DFT results

Crystal; Space group; Functional; Calculated VBM–CBM gap [eV]
Cu(HSeO3)2; P21/c, #14; DFT-HSE06; 4.29
RbCo5S8; C2/m, #12; DFT-HSE06; 1.27
Ce2Ru2Sn; Cmmm, #65; DFT-HSE06; 0.00
CsLiBaF4; Cmcm, #63; DFT-HSE06; 8.23
Li4GdBiO6; C2; DFT-r2SCAN; 2.28
BaB12H12; P31c; DFT-HSE06; 6.96
HfTa2Co9; R-3m, #166; DFT-r2SCAN; 0.00
Co2(TeO3)Cl2; P21/m; r2SCAN+U+rVV10; 3.07
BaCoF4; Cc, #9; GW (G0W0@r2SCAN); 5.80
Ba2NiPt6Si; R-3m, #166; DFT-HSE06; 0.00
Y4SiAs2S; P2/m, #10; DFT-HSE06; 0.00
MgAg6Al5; Cmmm, #65; DFT-r2SCAN; 0.00